DFT results

Task: estimate the r²SCAN result for Pt2SnSiS2 (space group P21).
Answer: mass per unit volume 9.260 g/cm3, mean nearest-neighbour distance 2.376 angstrom, cell parameter a 5.994 angstrom, lattice constant b 5.947 angstrom, lattice parameter c 6.051 angstrom and lattice angle β of the conventional cell 91.73 °

When CuPt (hongshiite, R-3m) is measured, the density is 15.63 g/cm³.
Q: What does r²SCAN give for CuPt (space group No. 129)?
A: The mass per unit volume is 16.02 g/cm3, the mean nearest-neighbour distance is 2.549 angstrom, the cell parameter a is 2.751 angstrom, the lattice parameter c is 7.087 angstrom and the average nearest-neighbor distance at the 12-coordinate Cu site is 2.616 angstrom.

Task: estimate the r²SCAN result for Al4CuTi (space group No. 38).
Answer: mass per unit volume 4.095 g/cm3, mean nearest-neighbour distance 2.698 angstrom, cell parameter a 3.850 angstrom, lattice constant b 3.912 angstrom, lattice parameter c 11.81 angstrom and average nearest-neighbor distance at the 12-coordinate Cu site 2.739 angstrom

Task: estimate the GGA-PBEsol result for Al2InP2Sb (space group No. 156).
Answer: mass per unit volume 3.984 g/cm3, mean nearest-neighbour distance 2.471 angstrom, cell parameter a 4.071 angstrom, lattice parameter c 10.23 angstrom and average nearest-neighbor distance at the 4-coordinate In site 2.658 angstrom